cubic calcium metatantalate (Pm-3, No. 200), (110) slab by DFT-r2SCAN -> surface energy 1.3 J/m²
triclinic BiAsO3 (P-1, No. 2), (013) slab by DFT-r2SCAN -> surface energy 0.3 J/m²
monoclinic Hf2Zn2GeSi (C2/m, No. 12), (100) slab by DFT-r2SCAN -> surface energy 1.3 J/m²
orthorhombic ZrSn3O8 (Pmn21, No. 31), (041) slab by DFT-r2SCAN -> surface energy 1.3 J/m²
ScZr2SnN2 (P63/mmc), (20-21) surface by DFT-r2SCAN -> surface energy 1.5 J/m²
monoclinic BeZn2Si3As6 (C2, No. 5), (001) slab by DFT-r2SCAN -> surface energy 0.9 J/m²
hexagonal Re4CN (P-6m2, No. 187), (0001) slab by DFT-PBEsol -> surface energy 1.6 J/m²
triclinic La8RuTa7O31N (P1, No. 1), (011) slab by DFT-r2SCAN -> surface energy 1.2 J/m²
monoclinic Li4Sc3Zr7Ir8Cu3Sn6Sb4 (Pm, No. 6), (011) slab by DFT-r2SCAN (remark: may be polar) -> surface energy 1.7 J/m²
cubic CaPt2Sn3 (Pn-3m, No. 224), (211) slab by DFT-PBEsol -> surface energy 1.0 J/m²
orthorhombic Cu3VSe2S2 (Cmm2, No. 35), (110) slab by DFT-r2SCAN -> surface energy 0.5 J/m²
tetragonal Ba2GaHfO5F (I4mm, No. 107), (114) slab by DFT-r2SCAN -> surface energy 1.2 J/m²
orthorhombic TiTcSi (Pnma, No. 62), (210) slab by DFT-r2SCAN -> surface energy 2.1 J/m²
rhombohedral ScGaTe3 (R3m, No. 160), (11-20) slab by r²SCAN+rVV10 -> surface energy 0.6 J/m²
SnP2N4 (Cmm2), (010) surface by r²SCAN+rVV10 -> surface energy 1.6 J/m²
monoclinic Li2HoYTe4 (P2/m, No. 10), (101) slab by r²SCAN+rVV10 (remark: may be polar) -> surface energy 0.6 J/m²